Q: What does harmonic transition-state theory on rev-vdW-DF2 give for the bond-breaking step H2O2* → OOH* + hydrogen adatom on iridium (111) with a preadsorbed CO density of 7.8 nm⁻² (cell cross-section 1.03 nm^2) (remark: this method missed its lab check on clean surfaces' barriers; the layer rearranges into a higher form than its reference, and a lower one may exist; any barrier to entering the layer is left out)?
A: The base-10 logarithm of the reaction probability per incident gas molecule at 300 °C, if not blocked by the layer is -3.6.

Task: estimate the harmonic transition-state theory on r2SCAN+rVV10//rev-vdW-DF2 result for the reaction Ru(dmpd)2* → Ru(CH3C(CH2)CHC(CH2)CH2)(dmpd)* + H* on Ru(10-15) precovered with 5.9 CO per nm² (1.69 nm² cell, dmpd: 2,4-dimethylpentadienyl) (remark: the same calculation in rev-vdW-DF2 missed its lab check on clean surfaces' barriers; any barrier to entering the layer is left out; may be too fast, as any rise to the separated fragments isn't counted).
Answer: base-10 logarithm of the reaction probability per incident gas molecule at 300 °C, if not blocked by the layer 0.0

Q: What does harmonic transition-state theory on optB88-vdW//rev-vdW-DF2 give for the dissociation of adsorbed HI into adsorbed H and I on Mo(110) with 1.8 preadsorbed CH2CHCHCH2 per nm² (cell cross-section 1.12 nm^2) (remark: the same calculation in rev-vdW-DF2 missed its lab check on clean surfaces' barriers; the layer has a lower arrangement that the search missed; any barrier to entering the layer is left out; the saddle is mainly another motion than the bond's breaking)?
A: The base-10 logarithm of the reaction probability per incident gas molecule at 300 °C, if not blocked by the layer is 0.0.